Simulation summary

compound	method	shortest N–Rh bond length between adsorbate and surface [Å]	d_N–H of the adsorbed species [Å]	N–N bond length in the adsorbate [Å]
adsorbed NH2NH on Rh(111)	rev-vdW-DF2	2.07	1.03	1.45